Computed values

| crystal | space group | theory | result |
|---|---|---|---|
| Ba1 Ca2 Si6 | R-3 | DFT (LDA) | density of states N(E) averaged over approximately EF ± 0.4 eV 0.228 states/eV per atom; energy relative to the composition-weighted average of BaSi2 and CaSi2 in their P-3m1 forms 19.96 meV atom⁻¹ |
| Al1 Nb2 W1 | P4/mmm | LDA (VWN) | density of states N(E) averaged over approximately EF ± 0.4 eV 0.767 states/eV per atom |
| Pt1 W3 | P2/m | DFT-r2SCAN | density of states N(E) averaged over approximately EF ± 0.4 eV 0.699 states/eV per atom; max. Γ phonon freq. (computed cell) 193.5 cm⁻¹ |
| Al1 B3 Ga2 N2 Sb4 | Cm | WC | density of states N(E) averaged over approximately EF ± 0.4 eV 0.196 states/eV per atom |
| Ga1 Mg1 N1 | P4/nmm | DFT (LDA) | density of states N(E) averaged over approximately EF ± 0.4 eV 0.074 states/eV per atom |
| Zr2TeSe | Imma | HISS | density of states N(E) averaged over approximately EF ± 0.4 eV 0.474 states/eV per atom; max. Γ phonon freq. (computed cell) 227.3 cm⁻¹ |
| Bi2 Fe2 O7 | C2/m | DFT-HSE06 | density of states N(E) averaged over approximately EF ± 0.4 eV 0.163 states/eV per atom; spin polarisation near the Fermi level -30.39 %; maximum local spin moment 3.856 μB |
| In1 Mg2 Sn1 Sr1 | Fmm2 | rMS-RPBEl | density of states N(E) averaged over approximately EF ± 0.4 eV 0.298 states/eV per atom |
| Cd1 Cu3 S6 Zn2 | P3m1 | DFT-PBEsol | density of states N(E) averaged over approximately EF ± 0.4 eV 0.518 states/eV per atom; GH 21.59 GPa; Young's modulus (Voigt–Reuss–Hill average) 59.48 GPa; second-order elastic constant C11 105.9 GPa; second-order elastic constant C12 67.23 GPa; second-order elastic constant C13 58.70 GPa |
| Mg6 Nb1 Pb3 V2 | C2/m | DFT-HSE06 | density of states N(E) averaged over approximately EF ± 0.4 eV 0.224 states/eV per atom; spin polarisation near the Fermi level -24.45 %; maximum local spin moment 2.825 μB |
| MgY2Cu | Cmmm | r2SCAN+rVV10 | density of states N(E) averaged over approximately EF ± 0.4 eV 0.776 states/eV per atom |
| Pd1 Ta3 Zn2 | P4/mmm | DFT-PBEsol | density of states N(E) averaged over approximately EF ± 0.4 eV 0.841 states/eV per atom; max. Γ phonon freq. (computed cell) 216.0 cm⁻¹ |
| O1 Zr2 | Pnnm | N12 | density of states N(E) averaged over approximately EF ± 0.4 eV 0.510 states/eV per atom |
| hcp aluminium | - | vdW-DF-C09 | density of states N(E) averaged over approximately EF ± 0.4 eV 0.426 states/eV per atom |
| Hf2AlSi2 | C2/m | SOGGA | density of states N(E) averaged over approximately EF ± 0.4 eV 0.399 states/eV per atom |
| Co1 Ni2 Pt6 Zn3 | C2/m | DFT-HSE06 | density of states N(E) averaged over approximately EF ± 0.4 eV 0.257 states/eV per atom; spin polarisation near the Fermi level -15.56 %; maximum local spin moment 2.576 μB |